1. AtH4N (space group P-43m): r²SCAN+D3(BJ) mean electron effective mass 0.23 electron masses
2. Ba5O8SrTi (space group Immm): GGA-PBEsol mean electron effective mass 0.63 electron masses
3. AgCdF6La (space group P-6): r²SCAN mean electron effective mass 0.50 electron masses
4. BeCd3SeTe3 (space group R3m): r²SCAN-L mean electron effective mass 0.13 electron masses